| crystal | symmetry | system | theory | remark | result |
|---|---|---|---|---|---|
| ordered Cd0.8Zn0.2S0.6Se0.4 | Cm | - | LDA | - | CBM effective mass 0.07 m_e |
| ordered Mg0.75Cd0.25Se | P-43m | P incorporated on the Se sublattice, substituted fraction x = 1/16 | optB88-vdW | doubtful: it includes the strain energy of another functional's geometry | substitution energy 2.75 eV |
| SrRuSi3 | I4mm | - | r2SCAN+SOC | - | calculated VBM–CBM gap 0.00 eV |
| B2 cobalt monoaluminide | Pm-3m | Hf incorporated on the Al sublattice, substituted fraction x = 1/16 | LDA | - | density of states within about 0.4 eV of the Fermi energy 0.551 states/eV per atom |
| Pt6Ni5Si(010) surface | Cmmm | film thickness 11.5 Å | PBEsol | - | density of states within about 0.2 eV of the Fermi energy 1.364 states/eV per atom; spin polarization near the Fermi level -42.21 %; largest atomic spin magnetic moment 0.730 μ_B |
| Ru5CuAl6 | Immm | neutral interstitial N, 24-atom cell, μi = μi(pure element) | MACE-MPA-0 (machine-learned potential) | - | formation enthalpy 1.08 eV |
| SrMg2I6 | C2/m | sheet, 1 layer | rev-vdW-DF2 | - | E_vac − E_CBM 3.08 eV |
| MgY3Ir2RhZn2 | Amm2 | neutral antisite Zn on the Rh sublattice, 36-atom cell, μi = μi(pure element) | PET-MAD-S 1.6 (machine-learned potential) | - | formation enthalpy 1.19 eV |
| CuCoNiS4 | Imma | neutral S vacancy (next to 2 Co, 1 Cu and 1 Ni), 28-atom cell, from the pure elements | LDA | doubtful: it includes the strain energy of another functional's geometry | formation enthalpy 2.28 eV |
| SiN2 | Pa-3 | Ru incorporated on the Si sublattice, x_Ru = 6.25% | r²SCAN | - | total spin magnetic moment of the cell 2 μ_B |
| NbWMo2(010) surface | Immm | film thickness 9.0 Å | HISS | - | density of states within about 0.2 eV of the Fermi energy 0.559 states/eV per atom |
| tetragonal silver tantalate(100) surface | - | film thickness 8.3 Å | mTASK | - | E_vac − E_CBM 2.69 eV |
| BaMoO3 | P6_3/mmc | neutral O-site vacancy (site 1 of 2), 40-atom supercell | PBEsol | - | density of states within about 0.4 eV of the Fermi energy 0.430 states/eV per atom |
| Y6In5Ga(010) surface | Cmmm | film thickness 15.6 Å | PET-OMat-S (machine-learned potential) | - | surface energy 0.82 J/m2 |
| AgAu3Sb | C2/c | - | optB86b-vdW | - | density of states within about 0.4 eV of the Fermi energy 0.336 states/eV per atom |
| Cd4Zn2STe5 | P1 | Ga substituting for Zn (site 1 of 2), 1 in 6 | PBEsol+D3(BJ) | doubtful: it includes the strain energy of another functional's geometry | substitution energy 0.57 eV |
| CaTiSb2 | R3m | - | r²SCAN | - | V/N 26.7 Å^3/atom |
| NaMnSi2O6 | C2/c | neutral Na vacancy, 40-atom cell, from the pure elements | r2SCAN+rVV10 | - | formation enthalpy 3.73 eV |
| Cs2MnCl6(110) surface | Fm-3m | film thickness 14.3 Å | r²SCAN | - | surface energy 0.13 J/m2 |
| α-sodium monouranate(100) surface | - | film thickness 11.4 Å | PBEsol | - | E_vac − E_CBM 4.03 eV |
| pentavanadium octasulfide | C2/m | Ta incorporated on the vanadium sublattice (site 2 of 3), substituted fraction x = 1/10 | PBEsol | - | density of states within about 0.4 eV of the Fermi energy 0.662 states/eV per atom; spin polarization near the Fermi level 17.69 %; total spin magnetic moment of the cell 2.925 μ_B; largest atomic spin magnetic moment 1.403 μ_B |
| Ni3Cu3Al2 | P3m1 | - | PBEsol | - | E_form -0.05 eV per atom |
| ordered Mg0.125Zn0.875S0.875Se0.125 | P3m1 | neutral S-site vacancy (site 7 of 7), 48-atom cell, μi = μi(pure element) | PBEsol | - | formation enthalpy 3.81 eV |
| ordered Zr0.5Ti0.5As | P6_3mc | Mo incorporated on the Ti sublattice, substituted fraction x = 1/8 | r2SCAN+rVV10 | doubtful: it includes the strain energy of another functional's geometry | substitution energy 2.30 eV |